Calculated properties

- amorphous InGaZnO4 of low density (5.53 g/cm³), Zn atom (bonded to 4 O at 1.93 to 2.14 Å), defect-free, quenched sample 5: DFT (r2SCAN) (remark: such values missed their lab check; a learned potential made the glass) quadrupole coupling C_Q of ⁶⁷Zn 17.2 MHz, field-gradient asymmetry η 0.34
- a-In-Zn-O (cation ratio In:Zn = 1:3), Zn atom (bonded to 4 O and 1 H; to 5 O without the defect; 1.86 Å from the defect) at interstitial H (charge -1; as H on metal; nearest metals Zn at 1.6 Å, Zn at 1.9 Å, In at 2.9 Å, Zn at 3.0 Å and Zn at 3.0 Å): LAK on r²SCAN geometries (remark: such values missed their lab check; a learned potential made the glass; usually not the lowest form at this charge) quadrupole coupling C_Q of ⁶⁷Zn -3.9 MHz
- a-In–Ga–Zn–O with cation ratio In:Ga:Zn = 2:2:1, Zn atom (bonded to 4 O; to 3 O without the defect; 2.39 Å from the defect) at interstitial H (charge +1; as a hydroxyl; nearest metals Zn at 2.4 Å, In at 2.4 Å, Zn at 2.6 Å, Ga at 2.7 Å and Zn at 2.9 Å): HSE06 on r²SCAN geometries (remark: such values missed their lab check; a learned potential made the glass) quadrupole coupling C_Q of ⁶⁷Zn 23.3 MHz
- a-In–Ga–Zn–O with cation ratio In:Ga:Zn = 3:1:2, Zn atom (bonded to 4 O; 3.92 Å from the defect) at an O vacancy holding one H (charge +1; as H on metal; the missing O was bonded to 3 In and 1 Zn; nearest metals Zn at 1.7 Å, In at 2.2 Å, In at 2.5 Å, In at 2.6 Å and In at 3.4 Å): DFT (r2SCAN) (remark: such values missed their lab check; a learned potential made the glass; includes a lasting rearrangement of the glass) quadrupole coupling C_Q of ⁶⁷Zn -14.3 MHz, field-gradient asymmetry η 0.81
- amorphous In-Ga-Zn oxide (In:Ga:Zn = 1:3:6), Zn atom (bonded to 4 O; 3.62 Å from the defect) at interstitial H (charge -1; as H on metal; nearest metals Ga at 1.6 Å, Zn at 2.1 Å, In at 2.7 Å, Zn at 3.2 Å and Ga at 3.3 Å): LAK on r²SCAN geometries (remark: such values missed their lab check; a learned potential made the glass; usually not the lowest form at this charge; includes a lasting rearrangement of the glass) quadrupole coupling C_Q of ⁶⁷Zn 33.5 MHz
- a-In–Ga–Zn–O with cation ratio In:Ga:Zn = 1:1:2, Zn atom (neighbours O at 1.93, 1.94 and 1.99 Å; H at 1.72 and 1.90 Å; nearest metal Ga at 2.91 Å; 1.72 Å from the defect) at an O vacancy holding two H (charge 0; as two H on metals; the missing O was bonded to 2 In and 2 Zn; nearest metals Zn at 1.8 Å, In at 2.2 Å, In at 2.4 Å, Zn at 3.0 Å and Ga at 3.4 Å): DFT (r2SCAN) (remark: such values missed their lab check; a learned potential made the glass) quadrupole coupling C_Q of ⁶⁷Zn 15.0 MHz, field-gradient asymmetry η 0.48
- amorphous Ga-Zn oxide (Ga:Zn = 1:5), Zn atom (bonded to 4 O; 3.74 Å from the defect) at interstitial H (charge -1; as a hydroxyl; nearest metals Zn at 2.4 Å, Zn at 2.4 Å, Zn at 2.6 Å, Zn at 2.6 Å and Zn at 2.7 Å): HSE06 on r²SCAN geometries (remark: such values missed their lab check; a learned potential made the glass; metals trap two of the electrons, and in HSE06 such forms are almost never as stable as charge +1; includes a lasting rearrangement of the glass; the sign means little, as η is near 1) quadrupole coupling C_Q of ⁶⁷Zn -23.6 MHz
- a-In-Zn-O (cation ratio In:Zn = 1:1), Zn atom (with a share of the trapped electrons; neighbours O at 2.00, 2.01 and 2.04 Å; nearest metal Zn at 2.59 Å; 1.8 Å from the defect) at an O vacancy (charge 0; the missing O was bonded to 1 In and 3 Zn; nearest metals Zn at 1.4 Å, Zn at 1.8 Å, Zn at 1.9 Å, In at 2.3 Å and Zn at 3.0 Å): HSE06 on r²SCAN geometries (remark: such values missed their lab check; a learned potential made the glass) quadrupole coupling C_Q of ⁶⁷Zn 19.4 MHz, field-gradient asymmetry η 0.56
- a-In–Ga–Zn–O with cation ratio In:Ga:Zn = 1:1:4, Zn atom (bonded to 4 O at 1.90 to 2.04 Å) (the lower in coupling of 2 such), defect-free, melt-quenched sample 1: HSE06 on r²SCAN geometries (remark: such values missed their lab check; a learned potential made the glass) quadrupole coupling C_Q of ⁶⁷Zn -19.0 MHz
- a-In–Ga–Zn–O with cation ratio In:Ga:Zn = 5:1:6, Zn atom (bonded to 5 O; 3.77 Å from the defect) at an O vacancy (charge 0; the missing O was bonded to 2 In and 1 Ga; nearest metals Ga at 1.5 Å, In at 1.8 Å, Zn at 3.2 Å, In at 3.3 Å and Zn at 3.4 Å): DFT (r2SCAN) (remark: such values missed their lab check; a learned potential made the glass; includes a lasting rearrangement of the glass) quadrupole coupling C_Q of ⁶⁷Zn 11.4 MHz, field-gradient asymmetry η 0.58